## Al₃GaO₆ (R3), neutral interstitial H, supercell size: 40 atoms, reference: pure elements
GGA-PBE results
ΔE_f: 3.61 eV

## In2Al3P5 (Cm), neutral P vacancy (site 4 of 5), 30-atom cell, from the pure elements
PET-MAD-S 1.6 (machine-learned potential) results
ΔE_f: 2.33 eV

## Ni₄GeSi₃ (Pm), neutral interstitial C, supercell size: 32 atoms, reference: pure elements
GGA-PBEsol results
remark: doubtful: it includes the strain energy of another functional's geometry
ΔE_f: 2.66 eV

## Bi₂Te₂Se (R3̄m), neutral Se on the Bi site, supercell size: 35 atoms, reference: pure elements
SevenNet-l3i5+D3(BJ) (machine-learned potential) results
ΔE_f: 0.99 eV